First-principles data

## Ta3NbN4O4 in Cm
r²SCAN results
remark: doubtful
hole eff. mass (directional harmonic avg.): 1.216 mₑ